DFT results

According to RPBE//r²SCAN+rVV10, Si(111)-H surface (one H on each top Si atom) at an adsorbed HCl coverage of 2.6 per nm² (surface unit cell of 1.15 nm²) (remark: a rebuilt layer, which a real surface needn't reach; r2SCAN+rVV10 missed its lab check on level shifts) has a shift of the vacuum level from the unmodified surface, relative to the potential deep in the slab of 0.38 eV.